We ran r²SCAN+rVV10 on the reaction O-[C5H13O2Si]* + MoCl5 → O-MoCl4* + [C5H13O2Si]Cl at a full inhibitor layer of trimethoxy(propyl)silane (bound by Si(nPr)(OMe)3 + H* → SiC5H13O2* + CH4O; 2.8 per nm²) on amorphous SiO2 with 4.1 OH per nm² (1.45 nm² cell) (remark: not checked against measurements; an unconfirmed saddle; one patch of a glass that a learned potential made; the slab has a lower form) and found that its TS energy relative to separated reactants is 1.76 eV and its energy barrier with respect to the adsorbed state is 2.30 eV.